Calculated properties

otherwise clean Si(001)-2×1, reaction F* + H* → HF(g) (recombinative desorption) at neighbouring atoms of two dimers in one row (Si-F and Si-H), 2.36 nm² cell / transition-state theory on rev-vdW-DF2//r2SCAN+rVV10 (remark: r2SCAN+rVV10 missed its lab check on barriers; the products lie above the transition state) / log10[k(400 °C)/s⁻¹]: -4.9 / log10[k(600 °C)/s⁻¹]: -0.8 / log10[k(800 °C)/s⁻¹]: 1.8 / log10[k(1000 °C)/s⁻¹]: 3.6